Simulation summary

trigonal diniobium carbide (Nb2C) (P-3m1, No. 164), C(i) | DFT-r2SCAN | binding energy (BE) of one additional C atom: 0.88 eV | relaxation volume Ω_rel of an interstitial carbon atom: 3.2 Å³ | change in the cell's net magnetic moment due to a single carbon interstitial: 0.00 μB
orthorhombic LiCd2InSe4 (Pmn2_1, No. 31), (110) slab | DFT-r2SCAN | surface energy γ: 0.32 J/m²